{"formula": "SiSb", "sg": "C2/m, No. 12", "xc": "HSE", "calculated bandgap energy [eV]": 0.9}
{"formula": "Fe2Ra2O5", "sg": "P4/mmm, No. 123", "xc": "HSE", "calculated bandgap energy [eV]": 2.4}
{"formula": "La4N3", "sg": "R-3m, No. 166", "xc": "HSE", "calculated bandgap energy [eV]": 0.0}
{"formula": "AuYOSe", "sg": "P21, No. 4", "xc": "HSE", "calculated bandgap energy [eV]": 2.7}